DD-PBE0 on HSE06 geometries run on aluminium nitride (AlN), pair made of a substitutional Si impurity at the Al site and interstitial N, charge -1, spin 1/2, about C1 symmetry, nucleus: Si with 4 N at 1.71 to 1.85 Å, part of the defect and with the most spin (remark: this charge is never the stable one) finished: integrated spin magnetization in the atom's Voronoi volume = 0.317 electrons
r2SCAN on HSE06 geometries run on rutile (titania), substitutional Pd impurity at the Ti site, charge +2, spin 1, about Cs symmetry, nucleus: Pd with 6 O at 1.94 to 1.97 Å, part of the defect, 1.94 Å from the atom with the most spin (remark: a lower, rearranged state exists) finished: integrated spin magnetization in the atom's Voronoi volume = 0.218 electrons
HSE run on ordered Hf0.5Zr0.5O2 (space group #7), pair made of a substitutional Al impurity at the Zr site and a substitutional W impurity at the Hf site, polar orthorhombic phase, Hf and Zr in alternate (001) planes, charge -3, spin 1, about C1 symmetry, nucleus: W with 6 O at 2.09 to 2.26 Å and 1 Zr at 2.77 Å, part of the defect and with the most spin finished: integrated spin magnetization in the atom's Voronoi volume = 1.602 electrons, s-orbital spin population in the atom's PAW sphere = 0.080 electrons, site-projected net spin of p character (PAW sphere) = 0.002 electrons, d contribution to the site's PAW-sphere spin magnetisation = 1.480 electrons
r2SCAN on HSE06 geometries run on 3C-carborundum (space group #216), pair made of antisite C on the Si sublattice and a substitutional O impurity at the C site, 3C polytype, charge +1, spin 1/2, about C3v symmetry, nucleus: C with 3 C at 1.56 Å, part of the defect and with the most spin finished: integrated spin magnetization in the atom's Voronoi volume = 0.435 electrons
DD-PBE0 on HSE06 geometries run on germanium (Ge), Ta on a lattice site, at the measured lattice, charge -1, spin 1, about Td symmetry, nucleus: Ge with 4 Ge at 2.44 to 2.45 Å, 6.19 Å from the atom with the most spin, mean of 12 alike finished: integrated spin magnetization in the atom's Voronoi volume = 0.005 electrons
DD-PBE0 on HSE06 geometries run on α-quartz silicon dioxide, pair made of a substitutional F impurity at the O site and a substitutional Hf impurity at the Si site, charge 0, spin 1/2, about C1 symmetry, nucleus: Si with 3 O at 1.61 to 1.62 Å, with the most spin (remark: this charge is never the stable one) finished: integrated spin magnetization in the atom's Voronoi volume = 0.484 electrons
r2SCAN on HSE06 geometries run on monoclinic hafnium dioxide, pair made of a substitutional In impurity at the Hf site and a substitutional Sn impurity at the Hf site, charge 0, spin 1/2, about C1 symmetry, nucleus: Sn with 7 O at 2.03 to 2.44 Å, part of the defect, 5.22 Å from the atom with the most spin (remark: a lower, rearranged state exists) finished: integrated spin magnetization in the atom's Voronoi volume = 0.000 electrons
PBEsol on HSE06 geometries run on elemental silicon (Si), pair made of C on a lattice site and In on a lattice site, charge 0, spin 1/2, about Cs symmetry, nucleus: Si with 4 Si at 2.34 to 2.36 Å, 3.77 Å from the atom with the most spin, mean of 2 alike (remark: the cell is far too small for this state) finished: integrated spin magnetization in the atom's Voronoi volume = 0.011 electrons
HSE run on monoclinic zirconium oxide (space group #14), pair made of a substitutional Nb impurity at the Zr site and an O vacancy defect, charge 0, spin 1/2, on the O site with 4 Zr at a mean 2.21 Å, about C1 symmetry, nucleus: Zr with 6 O at 2.04 to 2.25 Å, 3.46 Å from the atom with the most spin finished: integrated spin magnetization in the atom's Voronoi volume = 0.002 electrons, d contribution to the site's PAW-sphere spin magnetisation = 0.003 electrons
DD-PBE0 on HSE06 geometries run on InGaZnO4 (space group P2/m), W on In's site, Ga and Zn ordered in rows, charge +1, spin 1, on the In site with 6 O at a mean 2.19 Å, about C2h symmetry, nucleus: W with 6 O at 2.02 to 2.13 Å, part of the defect and with the most spin (remark: sensitive to the k-mesh) finished: integrated spin magnetization in the atom's Voronoi volume = 1.534 electrons
r2SCAN on HSE06 geometries run on monoclinic gallia, substitutional Os impurity at the Ga site, charge +1, spin 1, on the Ga site with 6 O at a mean 2.00 Å, about Cs symmetry, nucleus: Ga with 4 O at 1.82 to 1.88 Å, 3.38 Å from the atom with the most spin, mean of 2 alike finished: integrated spin magnetization in the atom's Voronoi volume = 0.006 electrons
PBEsol on HSE06 geometries run on alpha-aluminium oxide, pair made of a substitutional Si impurity at the Al site and a substitutional Zr impurity at the Al site, charge -1, spin 1/2, about C1 symmetry, nucleus: Si with 3 O at 1.74 to 1.76 Å, part of the defect, 2.5 Å from the atom with the most spin (remark: this charge is never the stable one) finished: integrated spin magnetization in the atom's Voronoi volume = 0.020 electrons
HSE run on zircon-type hafnium orthosilicate, pair made of a substitutional F impurity at the O site and a substitutional La impurity at the Hf site, charge -1, spin 1/2, about Cs symmetry, nucleus: Si with 3 O at 1.64 to 1.65 Å and 1 F at 1.85 Å, with the most spin (remark: this charge is never the stable one) finished: integrated spin magnetization in the atom's Voronoi volume = 0.410 electrons, s-orbital spin population in the atom's PAW sphere = 0.067 electrons, site-projected net spin of p character (PAW sphere) = 0.103 electrons, d contribution to the site's PAW-sphere spin magnetisation = 0.037 electrons
r2SCAN on HSE06 geometries run on diamond (carbon), Be on a lattice site, charge +1, spin 3/2, about Td symmetry, nucleus: C with 4 C at 1.53 to 1.55 Å, 3.9 Å from the atom with the most spin, mean of 12 alike finished: integrated spin magnetization in the atom's Voronoi volume = 0.037 electrons
PBEsol on HSE06 geometries run on hexagonal lanthanum(III) oxide (space group #164), substitutional vanadium impurity at the La site, charge +1, spin 1/2, about Cs symmetry, nucleus: V with 4 O at 1.77 to 1.86 Å, part of the defect and with the most spin finished: integrated spin magnetization in the atom's Voronoi volume = 0.881 electrons
r2SCAN on HSE06 geometries run on zirconium orthosilicate (ZrSiO4) (space group #141), pair made of an O vacancy defect and H at an interstitial site, charge 0, spin 1/2, about Cs symmetry, nucleus: O with 1 Si at 1.62 Å and 2 Zr at 2.12 to 2.25 Å, 4.42 Å from the atom with the most spin, mean of 2 alike (remark: this charge is never the stable one) finished: integrated spin magnetization in the atom's Voronoi volume = 0.012 electrons
HSE run on indium(III) phosphide (InP), antisite In on the P sublattice, charge 0, spin 1, about C3v symmetry, nucleus: P with 4 In at 2.55 to 2.56 Å, 8.37 Å from the atom with the most spin, mean of 6 alike finished: integrated spin magnetization in the atom's Voronoi volume = 0.017 electrons, s-orbital spin population in the atom's PAW sphere = 0.001 electrons, site-projected net spin of p character (PAW sphere) = 0.010 electrons
DD-PBE0 on HSE06 geometries run on zinc-blende Si0.5Ge0.5, substitutional Ag impurity at the Si site, an ordered alloy, charge -1, spin 1, about C3v symmetry, nucleus: Si with 4 Ge at 2.39 to 2.41 Å, 3.9 Å from the atom with the most spin, mean of 6 alike (remark: the ground state is unsure) finished: integrated spin magnetization in the atom's Voronoi volume = 0.041 electrons
DD-PBE0 on HSE06 geometries run on beta-trisilicon tetranitride (space group #176), substitutional Pb impurity at the Si site, charge -1, spin 1/2, about Cs symmetry, nucleus: Pb with 4 N at 2.12 to 2.15 Å, part of the defect and with the most spin (remark: this charge is never the stable one) finished: integrated spin magnetization in the atom's Voronoi volume = 0.293 electrons
DD-PBE0 on HSE06 geometries run on magnesia (MgO), substitutional Hf impurity at the Mg site, charge 0, spin 1, about C2h symmetry, nucleus: Hf with 6 O at 2.19 to 2.22 Å, part of the defect and with the most spin finished: integrated spin magnetization in the atom's Voronoi volume = 1.174 electrons
DD-PBE0 on HSE06 geometries run on wurtzite GaN (space group P63mc), Cd on Ga's site, charge 0, spin 1/2, about Cs symmetry, nucleus: Cd with 4 N at 2.14 to 2.26 Å, part of the defect, 2.26 Å from the atom with the most spin finished: integrated spin magnetization in the atom's Voronoi volume = 0.040 electrons
r2SCAN on HSE06 geometries run on disilicon dinitride oxide (Si2N2O) (space group #36), pair made of a substitutional C impurity at the N site and antisite N on the O sublattice, charge -1, spin 1/2, about C1 symmetry, nucleus: Si with 1 O at 1.63 Å, 2 N at 1.72 to 1.74 Å and 1 C at 1.79 Å, 1.79 Å from the atom with the most spin finished: integrated spin magnetization in the atom's Voronoi volume = 0.017 electrons
PBEsol on HSE06 geometries run on gallium(III) arsenide (GaAs), pair made of a substitutional Si impurity at the As site and an As vacancy defect, charge +1, spin 1/2, about Cs symmetry, nucleus: Ga with 3 As at 2.40 Å, 4.34 Å from the atom with the most spin, mean of 2 alike (remark: this charge is never the stable one) finished: integrated spin magnetization in the atom's Voronoi volume = 0.094 electrons
r2SCAN on HSE06 geometries run on rutile SnO2 (space group P42/mnm), Co on Sn's site, charge +1, spin 1, about C2v symmetry, nucleus: Sn with 6 O at 2.05 to 2.11 Å, 3.7 Å from the atom with the most spin, mean of 4 alike (remark: the ground state is unsure) finished: integrated spin magnetization in the atom's Voronoi volume = -0.001 electrons